calcium palladium oxide (Ca$_2$Pd$_3$O$_5$) in Cccm, No. 66 by r2SCAN meta-GGA -> rigidity modulus 61 GPa, Young modulus 162 GPa
Cr3B2 in Cmmm, (131) surface, no spin by r2SCAN meta-GGA -> WF 4.35 eV
WZnAl2 in I4/mmm by r²SCAN+rVV10 -> net spin moment 0.00 μ_B/atom
SrCaCrF7 in Pnma by r²SCAN+U -> rigidity modulus 28 GPa, Young modulus 73 GPa
cesium rubidium lutetium hydride (Cs$_2$RbLuH$_6$) in Fm$\bar{3}$m, No. 225, gap: HSE06, wavelength: 589, thickness: 500 by r²SCAN with independent particles and HSE06's gap, at 589 nm -> refractive index n at 589 nm (below the direct band gap) 1.76, birefringence Δn at 589 nm for a photon energy below the direct gap 0.000
magnesium hafnium selenide (MgHfSe$_3$) in R$\bar{3}$, No. 148 by r2SCAN meta-GGA -> enthalpy of formation -1.46 eV atom⁻¹
Cs$_2$GeCl$_4$ (001) surface in Pnma, No. 62, another cut by r²SCAN+rVV10 -> specific surface energy 0.21 J/m^2
Mn$_2$As (dimanganese arsenide) in R$\bar{3}$m, No. 166 by r2SCAN meta-GGA -> net spin moment 0.00 μ_B/atom
potassium cadmium telluride (K$_{16}$Cd$_8$Te$_{15}$) in P1, No. 1 by DD-RSH-CAM with r²SCAN's spin-orbit coupling -> calculated E$_g$ 2.66 eV
yttrium nickel germanide (YNi$_4$Ge) in P$\bar{6}$m2, No. 187 by RPBE (remark: −0.79 eV on another face) -> ΔE_N (RPBE) -0.48 eV
Zr$_4$N$_5$Te in P$\bar{3}$m1, No. 164 by r2SCAN meta-GGA -> volume 14.9 Å3/atom
Pt-Sn compound Pt$_8$Sn in I4/mmm, No. 139, neutral missing Pt atom by r2SCAN meta-GGA -> net magnetic moment of the vacancy supercell relative to the pristine supercell 0.00 μB